Q: What does MS1 give for a neutral magnesium vacancy in ordered Mg₀.₂₅Cd₀.₂₅Hg₀.₅Se (space group #156) (32-atom cell) (remark: doubtful: the moment doesn't fit the electron count, so bands are partly filled on this k-mesh)?
A: The total magnetization of the cell is 0.800 μB and the maximum atom-resolved spin moment is 0.107 μB.

Q: What does LDA+U give for iridium at the magnesium position in geikielite (magnesium metatitanate) (1 in 8)?
A: The total magnetization of the cell is 1 μB and the maximum atom-resolved spin moment is 0.231 μB.

Q: What does rVV10 give for gold at the selenium position (site 2 of 2) in ε-gallium(II) selenide (1 in 16) (remark: doubtful: the moment doesn't fit the electron count, so bands are partly filled on this k-mesh)?
A: The total magnetization of the cell is 0.883 μB and the maximum atom-resolved spin moment is 0.097 μB.

Task: estimate the GGA-PBEsol result for yttrium at the ruthenium position in SrRu₂O₆ (space group #162) (16.7% Y) (remark: doubtful: the moment doesn't fit the electron count, so bands are partly filled on this k-mesh).
Answer: total magnetization of the cell 1.301 μB and maximum atom-resolved spin moment 0.746 μB

Q: What does r²SCAN+D3(BJ)-ATM give for Bi substituting for Sn in MgSc6SnN8 (space group P-42m) (1 in 4)?
A: The total magnetization of the cell is 1 μB and the maximum atom-resolved spin moment is 0.170 μB.

Task: estimate the GGA-PBEsol result for molybdenum at the niobium position in ordered LiTa₀.₅Nb₀.₅O₃ (space group #99) (1 in 4) (remark: doubtful: the moment doesn't fit the electron count, so bands are partly filled on this k-mesh).
Answer: total magnetization of the cell 0.778 μB and maximum atom-resolved spin moment 0.300 μB

Q: What does GGA-PBEsol give for boron at the carbon position in PbCO₂Cl (space group #12) (1 in 8)?
A: The total magnetization of the cell is 1 μB and the maximum atom-resolved spin moment is 0.104 μB.

Q: What does LDA give for nickel at the indium position in zinc-blende indium(III) nitride (12.5% Ni) (remark: doubtful: the moment doesn't fit the electron count, so bands are partly filled on this k-mesh)?
A: The total magnetization of the cell is 0.811 μB and the maximum atom-resolved spin moment is 0.510 μB.

Task: estimate the MGGAC result for Ru substituting for Sb (site 2 of 2) in GeSb2Te4 (space group R3m) (1 in 8) (remark: doubtful).
Answer: total magnetization of the cell 0.338 μB and maximum atom-resolved spin moment 0.058 μB

Q: What does TASK give for a neutral potassium vacancy (site 2 of 2) in K₃InCl₆ (space group #148) (30-atom cell)?
A: The total magnetization of the cell is 1 μB and the maximum atom-resolved spin moment is 0.120 μB.

Task: estimate the r²SCAN result for neutral antisite nickel on the niobium sublattice (site 2 of 2) in Nb₃Ni₅Sb₅ (space group #5) (26-atom cell) (remark: doubtful: the moment doesn't fit the electron count, so bands are partly filled on this k-mesh).
Answer: total magnetization of the cell 1.431 μB and maximum atom-resolved spin moment 0.808 μB

Task: estimate the TM result for hafnium at the strontium position in SrSiO₃ (strontium metasilicate) (space group #221) (1 in 8) (remark: doubtful).
Answer: total magnetization of the cell 0.222 μB and maximum atom-resolved spin moment 0.023 μB

Task: estimate the r²SCAN result for Sb substituting for Mg (site 3 of 3) in Mg3Cd2Zn3S8 (space group Pm) (1 in 6).
Answer: total magnetization of the cell 1 μB and maximum atom-resolved spin moment 0.289 μB

Q: What does rSCAN give for Zn substituting for Li in LiBaSb (space group P63/mmc) (1 in 8) (remark: doubtful: the moment doesn't fit the electron count, so bands are partly filled on this k-mesh)?
A: The total magnetization of the cell is 0.751 μB and the maximum atom-resolved spin moment is 0.061 μB.

Q: What does GGA-PBEsol give for zinc at the indium position in ordered MgIn₁.₅Ga₀.₅O₄ (space group #166) (1 in 12)?
A: The total magnetization of the cell is 1 μB and the maximum atom-resolved spin moment is 0.116 μB.

Q: What does r²SCAN give for antimony at the copper position in chalcopyrite copper indium ditelluride (1 in 8) (remark: doubtful: the moment doesn't fit the electron count, so bands are partly filled on this k-mesh)?
A: The total magnetization of the cell is 0.502 μB and the maximum atom-resolved spin moment is 0.089 μB.

Q: What does HISS give for chlorine at the selenium position (site 3 of 7) in ordered GaTe₀.₁₂₅Se₀.₈₇₅ (space group #1) (1 in 14) (remark: doubtful)?
A: The total magnetization of the cell is 0.500 μB and the maximum atom-resolved spin moment is 0.074 μB.

Task: estimate the BEEF-vdW result for F substituting for O (4-fold site) in ScHf2NbO8 (space group C2) (1 in 16).
Answer: total magnetization of the cell 1 μB and maximum atom-resolved spin moment 0.695 μB

Q: What does mBEEF give for cadmium at the vanadium position in MgV₂O₅ (space group #63) (8.33% Cd)?
A: The total magnetization of the cell is 9 μB and the maximum atom-resolved spin moment is 1.064 μB.

Task: estimate the TASK result for phosphorus at the sulfur position (site 3 of 4) in Mg₃Zn₃S₄Se₂ (space group #156) (6.25% P) (remark: doubtful: the moment doesn't fit the electron count, so bands are partly filled on this k-mesh).
Answer: total magnetization of the cell 0.843 μB and maximum atom-resolved spin moment 0.232 μB

Q: What does r²SCAN give for germanium at the gallium position in CsGaS₃ (space group #14) (1 in 8)?
A: The total magnetization of the cell is 1 μB and the maximum atom-resolved spin moment is 0.189 μB.

Task: estimate the TPSS result for gold at the palladium position in PdSiS₃ (space group #12) (1 in 6) (remark: doubtful: the moment doesn't fit the electron count, so bands are partly filled on this k-mesh).
Answer: total magnetization of the cell 0.856 μB and maximum atom-resolved spin moment 0.250 μB

Task: estimate the PBEsol+SOC result for rhenium at the gallium position in 3R-copper(I) gallium oxide (25% Re).
Answer: total magnetization of the cell 1.95 μB, maximum atom-resolved spin moment 1.595 μB and largest absolute orbital contribution to an atom's magnetic moment 0.131 μB

Task: estimate the HSE06 result for a neutral selenium vacancy (site 4 of 4) in Ta₃CrSe₈ (space group #187) (36-atom cell) (remark: not the ground state).
Answer: total magnetization of the cell 1.227 μB and maximum atom-resolved spin moment 3.088 μB

Q: What does BEEF-vdW give for Mg₄Cd₄S₂AsTe₅ (space group #3) (middle pair) (remark: doubtful: the moment doesn't fit the electron count, so bands are partly filled on this k-mesh)?
A: The total magnetization of the cell is 1.889 μB and the maximum atom-resolved spin moment is 0.270 μB.

Task: estimate the HSE06 result for Cl substituting for S (site 7 of 7) in Mg3Pb5S7Se (space group Cm) (1 in 21) (remark: doubtful).
Answer: total magnetization of the cell 0.500 μB and maximum atom-resolved spin moment 0.017 μB

Q: What does r²SCAN give for a neutral calcium vacancy in portlandite (CaH₂O₂) (45-atom cell)?
A: The total magnetization of the cell is 2 μB and the maximum atom-resolved spin moment is 0.207 μB.

Q: What does SOGGA give for a neutral Se vacancy (site 3 of 4) in Hf3PtSe8 (space group C2/m) (36-atom cell) (remark: doubtful)?
A: The total magnetization of the cell is 0.194 μB and the maximum atom-resolved spin moment is 0.049 μB.

Q: What does TASK give for carbon at the nitrogen position (site 2 of 6) in ScGa₅N₆ (space group #156) (1 in 18)?
A: The total magnetization of the cell is 1 μB and the maximum atom-resolved spin moment is 0.405 μB.

Q: What does MS-PBEl give for Ge substituting for N (3-fold site) in Si2CN4 (space group Pc) (1 in 16)?
A: The total magnetization of the cell is 0.999 μB and the maximum atom-resolved spin moment is 0.367 μB.

Q: What does r²SCAN+rVV10 give for the neutral magnesium self-interstitial in Mg₃MoO₆ (space group #148) (40-atom cell)?
A: The total magnetization of the cell is 2 μB.

Task: estimate the r²SCAN result for gallium at the cadmium position (site 1 of 2) in BeCd₃Te₄ (space group #121) (1 in 15).
Answer: total magnetization of the cell 0.998 μB and maximum atom-resolved spin moment 0.227 μB